We ran r²SCAN+rVV10 on the interface between CuAu(101) and TaC(110) and found that its work of separation is 3.67 J/m², its work of adhesion (at most twice the metal's surface energy) is 2.81 J/m², its contact angle is 0 degrees and its spacing is 2.05 Å.